According to optB86b-vdW, Cu2GeSb2S6 (I-42m) has a crystallographic density D_x of 3.98 g/cm^3 and an energy above the lowest-energy combination of other phases of 60 meV atom⁻¹.